DFT results

Compound  Symmetry  Method  Volume per atom [Å^3/atom]
CoSiAs2O6  Ima2, no. 46  r2SCAN+U  15.7
Si4As2S11  Cm, no. 8  r2SCAN  39.3